Computed values

GGA-PBEsol run on SrHfP2 (R-3m, #166) finished: density of states within about 0.4 eV of the Fermi level = 0.175 states/eV per atom